Calculated properties

At the r2SCAN level, Li2Ni7 (P-31m) shows a net magnetization of 0.5 μ_B/atom. At the r2SCANh level, AlSbTe (I-4m2) shows a net magnetization of 0.0 μ_B/atom. At the r2SCAN+rVV10 level, UZrO5 (C2/c) shows a formation energy from the elements of -3.5 eV atom⁻¹. According to PBE, SmRhBi (F-43m) has a formation energy from the elements of -0.7 eV atom⁻¹. According to HSE06+D3, TlCuFe2S4 (Fmm2) has a computed minimum direct band gap of 1.98 eV and a ρ of 4.09 g/cm^3. At the r2SCAN+rVV10 level, Tl2NiF4 (I4/mmm) shows a ρ of 8.07 g/cm^3, an E_hull (compound itself excluded from the hull) of -10 meV/atom and a cohesive energy Ec of 3.98 eV atom⁻¹. According to HSE06, cubic Rb2GeF6 (Fm-3m) has a formation energy from the elements of -2.9 eV atom⁻¹. According to HSE06, K5As2O4(N3)3 (P1) has a computed band gap Eg of 5.0 eV. According to HSE06, SiB2O5 (C2) has a computed minimum direct band gap of 7.81 eV, a ρ of 1.84 g/cm^3 and an E_hull (compound itself excluded from the hull) of 10 meV/atom. At the r2SCAN level, KTa(PO4)2 (R-3) shows a rigidity modulus of 24 GPa and an elastic modulus of 50 GPa. At the r2SCAN level, Ba2SrTeO6 (C2/m) shows an average volume per atom of 16 Å^3/atom. At the r2SCAN+D3 level, Sc2S2ICl (Pmm2) shows a computed band gap Eg of 1.9 eV. According to r2SCAN, Zr2P (Pnma) has an average volume per atom of 19 Å^3/atom. According to an independent-particle absorption spectrum (r2SCAN+rVV10, shifted to HSE06's gap), KSbSe2 (C2/c) (gap: HSE06, wavelength: 589, thickness: 500) has a computed offset of the absorption edge above Eg of 0.20 eV, a difference in optical absorption threshold between polarizations of 0.50 eV, an α at λ = 589 nm of 2.05 per μm, a maximum theoretical power conversion efficiency (PCE) of a solar absorber layer 500 nm thick of 20.8 %, a refractive index n (λ = 589 nm) of 3.10 and a birefringence at a wavelength of 589 nm of 1.018. At the PBE level, Te (I4/mmm) shows a formation energy from the elements of 0.1 eV atom⁻¹. Experiment gives Te (amorphous) a formation enthalpy of 2.7 kcal/mol, or 0.117 eV/atom (298 K). According to r2SCAN, Li2CrN2 (P-3m1) has a formation energy from the elements of -0.6 eV atom⁻¹. At the r2SCAN+U+rVV10 level, K3CoO3I (P6_3/m) (remark: the magnetic order is undecided) shows a highest magnetic moment on any atom of 0.99 Bohr magnetons, a net magnetization of 0.06 T and an energy change from FM to the most stable non-FM ordering of 0.0 meV per magnetic atom. At the r2SCAN level, KPt2Te3 (R-3m) shows a ρ of 7.39 g/cm^3 and an E_hull (compound itself excluded from the hull) of -41 meV/atom. At the r2SCAN level, Y2ScCu3Al3 (Amm2) shows a ρ of 5.00 g/cm^3, an E_hull (compound itself excluded from the hull) of 11 meV/atom, a cohesive energy Ec of 4.34 eV atom⁻¹ and a density of states at the Fermi level of 0.60 per eV per atom. At the PBE level, Al2CO (Pna2_1) shows a computed minimum direct band gap of 3.09 eV. According to r2SCAN+U, Be4CrO5 (P42/mmc) has a net magnetization of 0.0 μ_B/atom. At the r2SCAN level, WNi2Ir (Pmmn) shows a net magnetization of 0.0 μ_B/atom. At the HSE06 level, α-LiMgP shows a net magnetization of 0.0 μ_B/atom. At the r2SCAN level, Na3Ru4P4 (I4/mmm) shows a ρ of 5.46 g/cm^3, a cohesive energy Ec of 4.51 eV atom⁻¹ and a density of states at the Fermi level of 0.26 per eV per atom. At the r2SCAN level, K2FeH7 (Imm2) shows a computed minimum direct band gap of 1.51 eV. According to r2SCANh, La3BN4 (Pnma) has a computed band gap Eg of 1.3 eV. At the r2SCAN+U level, V2Tc2O9 (Immm) shows a net magnetization of 0.0 μ_B/atom. According to PBE, Zr2Ni2Sn (P4/mbm) has a ρ of 8.00 g/cm^3, an E_hull (compound itself excluded from the hull) of 23 meV/atom, a cohesive energy Ec of 5.60 eV atom⁻¹ and a density of states at the Fermi level of 0.54 per eV per atom. According to r2SCAN, W9B4P4 (P-4m2) has an average volume per atom of 13 Å^3/atom. At the r2SCAN+U level, Li15Mn7SbO24 (C2) shows a computed band gap Eg of 2.4 eV. At the vdW-DF3-opt2 level, GeSbAsTe (Pm) shows an average volume per atom of 26 Å^3/atom. According to r2SCAN, La3FeSb6 (Cmme) has a formation energy from the elements of -0.9 eV atom⁻¹.